Computed values

A substitutional rhodium impurity (RhAl) in Al in Fm-3m was studied in r²SCAN, where its atomic magnetic moment of rhodium equals 0 Bohr magnetons, its defect relaxation volume equals -7.5 Å3 and its shortest rhodium-aluminum distance equals 2.77 angstrom.